rhombohedral RbErO2 (0001)/orthorhombic Pb3O4 (110) by r2SCAN+rVV10 => work of separation 0.494 J/m², shortest distance across 2.81 Å, interface dipole -2.34 eV
antifluorite-type Na2O (110) with an Ag (111) overlayer by r2SCAN+rVV10 (remark: this method failed a lab check: a work of adhesion's change between two substrates) => work of separation 0.850 J/m², work of adhesion (at most twice the metal's surface energy) 0.845 J/m², contact angle 109 degrees
hexagonal WSe2 (0001)/tetragonal Sr3Ti2O7 (001) by r2SCAN+rVV10 => work of separation 0.426 J/m², shortest distance across 3.29 Å, interface dipole 0.422 eV
P63/mmc C(0001) on Pa-3 CuS2(100) by r2SCAN+rVV10 => work of separation 0.339 J/m², shortest distance across 3.27 Å, contact potential -1.26 eV
orthorhombic Cu3Sn (100)/hexagonal LaZn5 (0001), lattice match 2 by r2SCAN+rVV10 => work of separation 2.54 J/m², shortest distance across 2.49 Å, contact potential 0.0495 eV
rhombohedral MgTiO3 (0001)/hexagonal BN (0001) by r2SCAN+rVV10 => work of separation 0.529 J/m², shortest distance across 2.48 Å, interface dipole 0.582 eV
rhombohedral Sb2Te3 (0001)/cubic InP (111)B by r2SCAN+rVV10 => work of separation 0.432 J/m², shortest distance across 3.16 Å, interface dipole -0.450 eV
cubic ZnS (110)/monoclinic TiS3 (10-1) by r2SCAN+rVV10 => work of separation 0.319 J/m², shortest distance across 2.51 Å, interface dipole 0.123 eV
orthorhombic Ru2Si (001)/monoclinic Ga2Se3 (010) by r2SCAN+rVV10 (remark: this method failed a lab check: work of separation) => work of separation 1.86 J/m²
α-Ti3AlC2 (0001)/α-Al (111) by r2SCAN+rVV10 => work of separation 3.50 J/m², shortest distance across 2.65 Å, contact potential 0.470 eV
P63/mmc Mg(10-10) on I4/m Ti5Se4(100), fit 3 by r2SCAN+rVV10 => work of separation 0.595 J/m², shortest distance across 2.56 Å, contact potential 0.147 eV
cubic SnF3 (100)/tetragonal SmSF (001) by r2SCAN+rVV10 => work of separation 0.534 J/m², shortest distance across 2.28 Å, interface dipole 0.127 eV
rhombohedral RbLuS2 (0001)/InSe (0001) (P63/mmc) by r2SCAN+rVV10 => work of separation 0.240 J/m², shortest distance across 3.74 Å, interface dipole -2.33 eV
α-Al (111)/rhombohedral RbLuO2 (10-14) by r2SCAN+rVV10 (remark: this method failed a lab check: work of separation) => work of separation 0.897 J/m²
cubic CoSi (110)/B2 YAg (110) by r2SCAN+rVV10 => work of separation 2.95 J/m², shortest distance across 2.56 Å, contact potential 1.73 eV
cubic NaCl (110)/cubic Ge (110), lattice match 4 by r2SCAN+rVV10 => work of separation 0.594 J/m², shortest distance across 2.65 Å, interface dipole -1.34 eV
rhombohedral MgPdF6 (01-12)/tetragonal CuInSe2 (101) by r2SCAN+rVV10 => work of separation 0.541 J/m², shortest distance across 1.92 Å, interface dipole 2.33 eV
Pnma SrH2(100) on Pnma CaH2(001) by r2SCAN+rVV10 => work of separation 0.722 J/m², shortest distance across 2.21 Å, interface dipole 1.06 eV
cubic Ba3SnO (111)/fcc Cu (111) by r2SCAN+rVV10 => work of separation 1.98 J/m², shortest distance across 2.77 Å, contact potential -2.34 eV
triclinic Nb2Se9 (001)/tetragonal Ba3TiS5 (001) by r2SCAN+rVV10 => work of separation 0.888 J/m², shortest distance across 2.20 Å, interface dipole 1.89 eV
tetragonal RbAgO (110)/cubic BeSe (100) by r2SCAN+rVV10 => work of separation 1.17 J/m², shortest distance across 1.54 Å, interface dipole -4.53 eV
cubic LiZn (111)/NaTl-type LiGa (111) by r2SCAN+rVV10 => work of separation 1.78 J/m², shortest distance across 2.62 Å, contact potential -0.162 eV
tetragonal TiH2 (101)/cubic TiC (100), lattice match 2 by r2SCAN+rVV10 => work of separation 1.87 J/m², shortest distance across 1.93 Å, contact potential -0.230 eV
X1 oxyorthosilicate-type La2SiO5 (100) with a Cu (001) overlayer by r2SCAN+rVV10 (remark: this method failed a lab check: a work of adhesion's change between two substrates) => work of separation 1.13 J/m², work of adhesion (at most twice the metal's surface energy) 1.13 J/m², contact angle 116 degrees
tetragonal Hf3Te2 (001)/trigonal PtSe2 (0001) by r2SCAN+rVV10 => work of separation 0.353 J/m², shortest distance across 3.45 Å, contact potential -0.892 eV
fcc Pt (100)/orthorhombic Nb2C (201) by r2SCAN+rVV10 => work of separation 5.43 J/m², shortest distance across 2.06 Å, contact potential 2.03 eV
hexagonal Nd (0001)/hexagonal ZnO (0001)A by r2SCAN+rVV10 (remark: this method failed a lab check: work of separation) => work of separation 2.99 J/m²
cubic SrO (100)/cubic ScN (100) by r2SCAN+rVV10 => work of separation 0.573 J/m², shortest distance across 2.14 Å, interface dipole -1.31 eV
P6/mmm La10Si8O3(10-10) on C2/c CaAl4O7(100) by r2SCAN+rVV10 (remark: this method failed a lab check: work of separation) => work of separation 1.24 J/m²
tetragonal Sm2O2Te (101)/orthorhombic SrZnO2 (001), lattice match 2 by r2SCAN+rVV10 => work of separation 1.17 J/m², shortest distance across 2.31 Å, interface dipole -1.49 eV
rock salt-type HfC (001) with a Cr (110) overlayer by r2SCAN+rVV10 => work of separation 3.07 J/m², work of adhesion (at most twice the metal's surface energy) 3.07 J/m², contact angle 91.1 degrees, spacing 1.74 Å
N-terminated TaN (11−21) (ε-TaN type) with a Ni (111) overlayer by r2SCAN+rVV10 => work of separation 3.18 J/m², work of adhesion (at most twice the metal's surface energy) 3.18 J/m², contact angle 73.2 degrees, spacing 1.06 Å